DFT results

Q: What does HSE06 on r²SCAN geometries give for an O atom (bonded to 1 In and 2 Ga; 2.88 Å from the defect) at an O vacancy (charge +2; the missing O was bonded to 2 In and 1 Ga; nearest metals Ga at 2.1 Å, In at 2.5 Å, In at 2.5 Å, Ga at 2.6 Å and Ga at 3.3 Å) in amorphous InGaZnO$_{4}$ (remark: such values missed their lab check; a learned potential made the glass)?
A: The ¹⁷O quadrupole coupling constant (C_Q) is 4.42 MHz.

Q: What does r²SCAN give for an O atom (bonded to 1 In, 1 Ga and 2 Zn at 1.87 to 2.17 Å) in amorphous mixed oxide of indium, gallium and zinc in the atomic proportions 1:4:1 (quenched sample no. 2, free of defects) (remark: such values missed their lab check; a learned potential made the glass)?
A: The ¹⁷O quadrupole coupling constant (C_Q) is -3.53 MHz and the EFG asymmetry parameter η is 0.20.

Q: What does r²SCAN give for an O atom (bonded to 1 Ga and 2 Zn at 1.78 to 1.91 Å) in amorphous gallium zinc oxide with an atomic Ga:Zn ratio of 1:1 (quenched sample no. 1, free of defects) (remark: such values missed their lab check; a learned potential made the glass; the sign means little, as η is near 1)?
A: The ¹⁷O quadrupole coupling constant (C_Q) is -4.92 MHz and the EFG asymmetry parameter η is 0.96.